Within DD-PBE0 on HSE06 geometries, the $\mathrm{Sc_{Ga}}$–$\mathrm{Fe_{Ga}}$ complex in gallium nitride GaN (charge +1, spin 2, about C1 symmetry, nucleus: Ga with 4 N at 1.93 to 2.00 Å, 3.18 Å from the atom with the most spin) (remark: the isotropic part lacks core polarization) is found to have an isotropic hyperfine parameter a(⁶⁹Ga) of 16.4 MHz and an axial hyperfine coupling constant b of ⁶⁹Ga (with A∥ = a + 2b) of 1.59 MHz.